CHGNet 0.3.0 (machine-learned potential) predicts that Al2GaScO6 in R3 (+1.5% biaxial strain in the (0001) plane) (remark: without LO-TO splitting) has a highest-frequency Γ mode without LO–TO splitting of 655 cm⁻¹. PBEsol gives AlGa2As3 in Imm2 (+2% biaxial strain in the (001) plane) (remark: without LO-TO splitting) a highest-frequency Γ mode without LO–TO splitting of 343 cm⁻¹. PET-OMat-S (machine-learned potential) gives CoMnTl2Br6 in P-3m1 (remark: without LO-TO splitting) a highest-frequency Γ mode without LO–TO splitting of 197 cm⁻¹. SevenNet-l3i5 (machine-learned potential) predicts that CoRuSi4 in R-3m (remark: without LO-TO splitting) has a highest-frequency Γ mode without LO–TO splitting of 407 cm⁻¹. Stillinger-Weber (force field) gives Zn3SSe2 in I-4m2 (remark: without LO-TO splitting) a highest-frequency Γ mode without LO–TO splitting of 437 cm⁻¹. PET-OMat-S (machine-learned potential) gives BiPb2TaO6 in C2/m (remark: without LO-TO splitting) a highest-frequency Γ mode without LO–TO splitting of 722 cm⁻¹. MACE-MPA-0 (machine-learned potential) gives PdPtFe2 in P4/mmm (remark: without LO-TO splitting) a highest-frequency Γ mode without LO–TO splitting of 231 cm⁻¹. EAM (force field) predicts that CuAu2Zr6 in C2/m (remark: doubtful: it relaxed to a cell whose proportions differ from the given one's by over 8%; without LO-TO splitting) has a highest-frequency Γ mode without LO–TO splitting of 188 cm⁻¹.